First-principles data

formula  system  method  remark  result
Ti impurity at the Pt site of the PtSi(001)/Si(001) heterointerface  0.84 × 10¹⁴ atoms per square centimeter  HSE06  an idealized interface; the same calculation in r2SCAN failed its lab check  relative energy E_rel at the platinum site in the 4th atomic plane of PtSi (main interface site as reference) 0.00 eV; energy at the Pt site in bulk PtSi relative to the main interface site 0.93 eV
InP/In0.3125Al0.125Ga0.5625As on InP(110)  -  HSE06 + spin-orbit coupling  -  conduction band step from InP to In₀.₃₁₂₅Al₀.₁₂₅Ga₀.₅₆₂₅As -0.175 eV; valence band step from In₀.₃₁₂₅Al₀.₁₂₅Ga₀.₅₆₂₅As to InP -0.448 eV; calculated Eg(InP) 1.384 eV; calculated Eg(In₀.₃₁₂₅Al₀.₁₂₅Ga₀.₅₆₂₅As) 0.761 eV
film of crystalline PtTc on Al₂O₃, with 7 interfacial O atoms per nm²  -  r²SCAN with HSE06 band edges  a learned potential made the glass; doubtful  p-SBH 2.35 eV
Au (110) contact to ML WS₂  -  r²SCAN+rVV10  -  unrelaxed work of separation W_sep 0.687 J m⁻²; out-of-plane spacing between the 2D layer and the electrode 2.532 angstrom; work function Φ of the contact 5.010 eV; vacuum level shift on adding the 2D layer -0.541 eV
amorphous Ti0.6Ta0.4O1.89N0.21 on GaN  -  dielectric-dependent PBE0  a learned potential made the glass  calculated Eg,ins 4.352 eV
junction between LaScO₃ and Ba₀.₅Sr₀.₅ZrO₃, strained to PrScO₃ (001)  -  a dielectric-dependent hybrid + spin-orbit coupling  -  valence band step from Ba₀.₅Sr₀.₅ZrO₃ to LaScO₃ 0.486 eV; calculated Eg(LaScO₃) 6.182 eV; calculated Eg(Ba₀.₅Sr₀.₅ZrO₃) 5.599 eV
junction between Ba₀.₅Pb₀.₅HfO₃ and Ba₀.₅Pb₀.₅SnO₃, strained to Ba₀.₅Pb₀.₅HfO₃ (001)  -  a dielectric-dependent hybrid + spin-orbit coupling  -  valence band step from Ba₀.₅Pb₀.₅SnO₃ to Ba₀.₅Pb₀.₅HfO₃ 0.573 eV; calculated Eg(Ba₀.₅Pb₀.₅HfO₃) 4.485 eV; calculated Eg(Ba₀.₅Pb₀.₅SnO₃) 2.922 eV
AlP (110) (F4̄3m)/LaBr₃ (112̄0) (P6₃/m) stack  -  r²SCAN+rVV10  -  ideal work of separation (W_sep) 0.25 J m⁻²; shortest nearest-neighbour distance across the interface 2.46 angstrom; interfacial dipole shift 0.65 eV
CaIn₂P₂ (0001) (P6₃/mmc)/InSe (0001) (R3m)  -  r²SCAN+rVV10 with HSE06 band edges  -  valence band step from InSe to CaIn₂P₂ 1.07 eV; conduction band step from InSe to CaIn₂P₂ 1.09 eV
C (0001) (P6₃/mmc)/CoSi (110) (P2₁3) stack  -  r²SCAN+rVV10  -  ideal work of separation (W_sep) 0.35 J m⁻²; shortest nearest-neighbour distance across the interface 3.21 angstrom; CPD -0.64 eV
RuTe₂ (100) (Pa3̄)/Cu₂HgSiTe₄ (001) (I4̄2m)  -  r²SCAN+rVV10 with HSE06 band edges  -  valence band step from Cu₂HgSiTe₄ to RuTe₂ -0.42 eV; conduction band step from Cu₂HgSiTe₄ to RuTe₂ -0.41 eV
Nb₅Ge₃ (211) (I4/mcm)/MgAl₂Se₄ (0001) (R3̄m) Schottky contact  -  r²SCAN+rVV10 with HSE06 band edges  this method failed a lab check: a barrier's change between two metals on one substrate  n-SBH 0.23 eV; p-SBH 1.73 eV